Simulation summary

Within LAK on r²SCAN geometries, a Zn atom (bonded to 3 O and 1 H; to 3 O without the defect; 1.73 Å from the defect) at interstitial H (charge -1; as H on metal; nearest metals Ga at 1.7 Å, Zn at 1.7 Å, Zn at 3.4 Å, In at 3.6 Å and Zn at 3.6 Å) in amorphous InGaZnO4 with a low mass density of 4.75 g cm⁻³ (remark: such values missed their lab check; a learned potential made the glass; usually not the lowest form at this charge) is found to have a C_Q(⁶⁷Zn) of -30.0 MHz.